DFT results

Crystal, Symmetry, Case, Method, Result
monoclinic CoAl (cobalt monoaluminide), "Cm, monoclinic", (010)-plane biaxial strain: +1%, SevenNet-0 (machine-learned potential), volume 12.3 Å³ per atom
orthorhombic ordered InP0.25As0.75, "Pmm2, orthorhombic", "+2.4% (001) biaxial strain, out-of-plane dimension fixed", GFN1-xTB (tight binding), "energy relative to the unstrained cell 11.14 meV/atom; mean in-plane stress, positive in tension 2.542 GPa"
LiAlPI, P63mc, +1% biaxial strain in the (0001) plane, PET-MAD-S 1.6 (machine-learned potential), volume 26.9 Å³ per atom
tetragonal ordered In0.5Al0.5MnSn, "P4mm, tetragonal", NM calculation, DFT-LDA, volume 17.3 Å³ per atom